DFT results

[rev-vdW-DF2] transfer of N(CH3)2 from adsorbed Ta(N(CH3)2)(NH2) onto the N-terminated ε-TaN(10-11) surface to leave adsorbed Ta(NH2) (remark: this method missed its lab check): E_a from the adsorbed reactant = 1.07 eV